Simulation summary

Ta2Co2GeSi (P-4m2) by r²SCAN => volume 14.8 Å³ per atom